DFT results

compound  symmetry  method  remark  formation energy referenced to the I4/m phases of Fr5HBr4 and Cs5HBr4 [meV/atom]
Cs4FrHBr4  I4/m  HSE06  doubtful: it includes the strain energy of another functional's geometry  0.591